Computed values

Crystal & Symmetry & Case & Method & Remark & Surface energy per unit area [J/m2] \\
\hline
TaRuAu & I4mm & (110) surface, 11.7 Å film & LDA & doubtful: it includes the strain energy of another functional's geometry & 2.23 \\
Zn2Au4LaMg(10-10) surface & R-3m, No. 166 & film 3.9 angstroms in thickness & r2SCAN & - & 0.98 \\
CeO & Fm-3m & (001) surface, 12.3 Å film & HSE06 & doubtful: it includes the strain energy of another functional's geometry & 1.15 \\
Mo4Zr(100) surface & I4/m, No. 87 & film 7.2 angstroms in thickness & r2SCAN & - & 2.63 \\
Zn3Au4Ni(110) surface & P4/mmm, No. 123 & film 8.8 angstroms in thickness & AM05 & doubtful: it includes the strain energy of another functional's geometry & 1.36 \\
Zr3SiN(100) surface & Cmcm, No. 63 & film 6.9 angstroms in thickness & HSE06 & doubtful: it includes the strain energy of another functional's geometry & 2.41 \\
Al3Rh(11-20) surface & P6_3/mmc, No. 194 & film 4.3 angstroms in thickness & HSE06 & doubtful: it includes the strain energy of another functional's geometry & 1.47 \\
AuZr2Ge2(100) surface & P4/mbm, No. 127 & film 6.8 angstroms in thickness & PBEsol & - & 1.76 \\
C40 TiSi2(0001) surface & P6_222, No. 180 & film 4.4 angstroms in thickness & r2SCAN & - & 1.90 \\
V4Mo & R-3m & (0001) surface, 4.3 Å film & HSE12s & doubtful: it includes the strain energy of another functional's geometry & 2.90 \\
SnPb3O6(11-20) surface & R-3, No. 148 & film 8.9 angstroms in thickness & PBEsol & - & 0.81 \\
V5Pd & C2/m & (100) surface, 4.4 Å film & MEAM (force field) & - & 2.66 \\
YbTaO4 & P2/c & (010) surface, 16.0 Å film & OFR2 & doubtful: it includes the strain energy of another functional's geometry & 0.85 \\
NiCaSi3(100) surface & I4mm, No. 107 & film 6.1 angstroms in thickness & PBEsol & - & 1.19 \\
Ni4CoRh4(110) surface & I4/mmm, No. 139 & film 10.8 angstroms in thickness & r2SCAN & doubtful: it includes the strain energy of another functional's geometry & 2.27 \\
AuTiHfN(001) surface & Cmcm, No. 63 & film 4.3 angstroms in thickness & TM & doubtful: it includes the strain energy of another functional's geometry & 1.99 \\